Crystal; Space group; Case; Theory; Remark; Result; measured
Al2AsBi(110); #122; 10.6 Å thick film; HSE12+SOC; -; electron affinity 4.08 eV; -
Tc2P3; C2/m; (100) surface, 20.4 Å film; DFT-HSE06; -; work function 5.26 eV; -
TaIrSi; Pnma; Cd substituting for Ta, 1 in 8; DFT-HSE06; -; density of states within about 0.4 eV of the Fermi level 0.239 states/eV per atom; -
Hf4TiSSe9; -; 2D sheet; DFT-PBEsol; -; electron affinity 5.19 eV; -
W2GeSi3; Immm; (010) surface, 11.9 Å film; DFT (LDA); doubtful: it includes the strain energy of another functional's geometry; surface energy 2.57 J/m2; -
Sc2GeSb2Te7; #164; -; DFT-HSE06; -; "calculated widest gap near the Fermi level 0.609 eV; calculated gap between filled and empty levels 0.609 eV"; -
Li4NbFe3O12; P2; -; DFT-HSE06; not the ground state; "calculated widest gap near the Fermi level 1.149 eV; calculated gap between filled and empty levels 1.149 eV; largest spin moment on one atom 2.701 μB"; -
YScO3; #74; -; DFT-HSE06; -; "calculated widest gap near the Fermi level 5.232 eV; calculated gap between filled and empty levels 5.232 eV"; YScO3 (phase not stated): band gap 5.8 eV (film, co-sputtered on Ge)
AuCu4(110); #87; 4.1 Å thick film; EAM (force field); -; surface energy 1.68 J/m2; Cu0.8Au0.2 (alloy): mean surface energy 1.16 J/m² (1123 K)
TaWO4(100); #31; 5.5 Å thick film; HSE12s+SOC; -; calculated smallest direct gap 0.974 eV; -
RhGa4(001); #114; 13.0 Å thick film; DFT-r2SCAN; -; "mean distance to the nearest neighbour 2.517 Å; distance between the film's outermost nuclei 11.97 Å; shortest distance between two atoms 2.477 Å"; -
Sr4SiGeF16; #12; -; DFT-r2SCAN; doubtful; hole mass (harmonic mean over directions) 2.735 m_e; -
Ba2LaTaO6; R-3; Bi substituting for Ba, 1 in 6; PET-OMat-S (machine-learned potential); -; substitution energy 5.48 eV; -
Sr6Rh2Ag; P-31m; (10-11) surface, 9.5 Å film; N12; -; density of states within about 0.2 eV of the Fermi level 0.613 states/eV per atom; -
IrCo14Ni; #123; Au dopant on a Co site (site 5 of 5), site fraction 1/28; DFT-r2SCAN; -; substitution energy 1.01 eV; -
Na4MgSi2Se6; C2; neutral Na vacancy (site 3 of 4), 26-atom cell, from the pure elements; PET-OMat-S (machine-learned potential); -; formation energy 2.18 eV; -
CoSn4(001); #142; 5.8 Å thick film; DFT-PBEsol; -; work function 4.14 eV; -
ZnHg3S2TeSe; Imm2; -; Stillinger-Weber (force field); -; volume 26.4 Å³/atom; -
Rh5CoAl4(110); #123; 6.3 Å thick film; DFT-r2SCAN; -; magnetic moment 0.34 μB/atom; -
CaAl2O4; #11; Na dopant on an Al site (site 1 of 2), site fraction 1/8; rev-vdW-DF2; doubtful: it includes the strain energy of another functional's geometry; substitution energy 8.33 eV; -
MgLa2CBi; P4/mmm; neutral Mg vacancy, 40-atom cell; DFT-HSE06; doubtful; density of states within about 0.4 eV of the Fermi level 0.290 states/eV per atom; -
Ta2WMo2; #42; -; EAM (force field); without LO-TO splitting; highest zone-center phonon 234 cm-1; -
LaSc2Zn; #123; Lu dopant on a Sc site, site fraction 1/16; r²SCAN+SOC; doubtful: it includes the strain energy of another functional's geometry; substitution energy 0.02 eV; -
L12 FePd3; Pm-3m; (311) surface, 4.6 Å film; AM05; doubtful: it includes the strain energy of another functional's geometry; surface energy 2.03 J/m2; -